Calculated properties

Crystal & Space group & Case & Theory & Remark & Result \\
\hline
Al at the Σ3 (112)[1-10] symmetric tilt grain boundary in fcc Ir & - & substituting for Ir, 5.52 solute atoms per nm² & PBEsol + Landauer transport & the same calculation in r2SCAN missed its lab check on pure metals' clean boundaries; may not be converged & specific resistance added to the clean boundary's 0.183 fΩ m²; specific resistance 0.745 fΩ m²; mean electron reflection probability 60.0 %; Landauer conductance per area 0.8051 ×10¹⁵ S/m² \\
α-Al$_{2}$O$_{3}$ & R$\bar{3}$c & W$_{\mathrm{i}}$, charge +1, spin 1/2, about Ci symmetry, nucleus: Al with 6 O at 1.83 to 2.01 Å, 2.86 Å from the atom with the most spin, mean of 2 alike & PBEsol on HSE06 geometries & - & net spin on the atom (in its Voronoi cell) 0.006 electrons \\
conversion of the ring species cyclo[CCCH$_{2}$CCHCHCHCH]* to cyclo[CCCH$_{2}$CCCHCHCH]* with release of H* onto Al/Ir-terminated IrAl(110) & - & - & RPBE//rev-vdW-DF2 & not checked against measurements & reaction energy (each species adsorbed separately) -0.32 eV \\
TiN(100) (clean surface) & - & reaction Mo(NMe2)4 → C8H23MoN4* + H* (by C-H scission, on the surface's metal atoms; Mo(NMe2)4 = tetrakis(dimethylamido)molybdenum), 1.16 nm² supercell & RPBE//r2SCAN+rVV10 & r2SCAN+rVV10 missed its lab check on barriers; crowded by its periodic images; the path was followed in a higher electronic state & activation barrier (from the adsorbed state) 0.29 eV; transition-state energy (relative to the separated reactants) 1.02 eV \\